Calculated properties

With r²SCAN, we obtain for a Ga atom (bonded to 4 O; 3.20 Å from the defect) at an O vacancy holding one H (charge +1; as H on metal; the missing O was bonded to 2 Ga and 1 Zn; nearest metals Ga at 1.9 Å, Zn at 2.7 Å, Ga at 3.1 Å, Zn at 3.2 Å and Ga at 3.3 Å) in low-density non-crystalline InGaZnO4 (mass density 5.24 g/cm³) (remark: such values missed their lab check; a learned potential made the glass) a ⁷¹Ga quadrupole coupling C_Q (eQV_zz/h) of -18.3 MHz and a quadrupolar asymmetry parameter ηQ of 0.80.